Task: estimate the r2SCAN shifted to the HSE06 gap result for zinc orthoarsenite [Pbam].
Answer: direct absorption onset at α = 1 μm⁻¹ 5.03 eV, calculated absorption onset relative to the band gap 0.22 eV, direct absorption onset at α = 10 μm⁻¹ 5.18 eV, absorption coefficient at 589 nm from direct transitions 0.00 per μm and ideal solar cell efficiency for a 0.5 μm thick absorber with direct absorption only 0.0 %

Task: estimate the DFT-HSE06 result for BaCrV2O8 [P-3m1].
Answer: calculated lowest direct bandgap 2.35 eV